DFT results

Formula & Method & Remark & Result \\
\hline
ZrSe2 on PtSTe & r2SCAN+rVV10 with HSE06 band edges & unreliable, as it has next to no gap & electron barrier from PtSTe into ZrSe2 -0.955 eV \\
2D heterostructure WSi2N4/MoxW1−xTe2 (x = 0.75) & r2SCAN+rVV10 with HSE06 band edges & - & electron barrier from Mo0.75W0.25Te2 into WSi2N4 0.650 eV \\